| crystal | space group | method | E_f [eV/atom] |
|---|---|---|---|
| GaLiMg | Pnma | DFT (r2SCAN) | -0.23 |
| In3AlAs2Te3 | Cm | hybrid DFT (HSE06) | -0.43 |